First-principles data

Q: What does TASK give for a Se vacancy near the interface of amorphous Al2O3 on monolayer WSe2 (1.6 Å into the monolayer WSe2 from interface 1) (remark: one site in one model; shallow levels aren't counted; includes a wider rearrangement of the stack)?
A: The stable charge state with the Fermi level at the VBM of monolayer WSe2 is 0.00 e and the charge state with the lowest formation energy for EF at the CBM of ML WSe2 is -1 e.